DFT results

We ran rev-vdW-DF2 on Ga2Te5 (C2/c) (remark: doubtful: it includes the strain energy of another functional's geometry) and found that its enthalpy of formation is -0.20 eV per atom.